Computed values

formula & symmetry & system & theory & remark & result \\
\hline
a-In–Ga–Zn–O with cation ratio In:Ga:Zn = 2:1:3 & - & In atom (bonded to 6 O; 3.55 Å from the defect) at an O vacancy (charge 0; the missing O was bonded to 1 In and 2 Zn; nearest metals In at 1.2 Å, Zn at 2.3 Å, Zn at 2.4 Å, In at 3.0 Å and Zn at 3.1 Å) & HSE06 on r2SCAN geometries & such values missed their lab check, which had only other elements; a learned potential made the glass; includes a lasting rearrangement of the glass & QCC C_Q for In-115 -138 MHz \\
beta-Si$_3$N$_4$ & - & vanadium atom occupying a Si lattice site, μ$_{tot}$(q = +1) = 0 μB, μ$_{tot}$(q = 0) = 1 μB & hybrid DFT (HSE06) & - & configuration-coordinate difference ΔQ between the q = +1 and q = 0 equilibrium geometries 0.77 amu^½ Å; maximum ionic displacement between the +1 and 0 charge states 0.07 Å \\
a-In–Ga–Zn–O with cation ratio In:Ga:Zn = 4:2:3 & - & O atom (bonded to 1 In and 2 Ga at 1.84 to 2.20 Å), pristine structure from quench run 3 & r2SCAN with semicore states & such values missed their lab check; a learned potential made the glass & C_Q(¹⁷O) 4.98 MHz \\
zinc-blende SiGe & F-43m & interstitial F next to interstitial O, an ordered alloy, charge +1, atom: O with 1 Si at 1.61 Å and 1 Ge at 1.85 Å, part of the defect & r2SCAN ΔSCF & such values missed their lab check; one k-point can split like atoms by about 0.3 eV & O 1s core-level binding energy shift relative to interstitial O in charge state 0 0.73 eV; initial-state term of ΔE$_B$(O 1s) (reference: interstitial O, defect charge 0) 0.74 eV; final-state component of the O 1s CLS (vs. O_i with q = 0) -0.01 eV \\